First-principles data

* monoclinic HfH₂S₂ (space group C2/m), in the unit cell of HfH₂Se₂: HSE06+D3(BJ) theoretical band gap 2.51 eV
* hexagonal Hf₂CS (space group P6₃/mmc), in the unit cell of Hf₂CSe: LDA theoretical band gap 0.00 eV
* Ru2Co3PtAl6 (space group P4/mmm): LDA theoretical band gap 0.00 eV
* monoclinic Zr₂TiPd₂Ni₂As₄ (space group Pm), biaxially strained by +3% in the (001) plane, cell otherwise fixed: HSE06 theoretical band gap 0.00 eV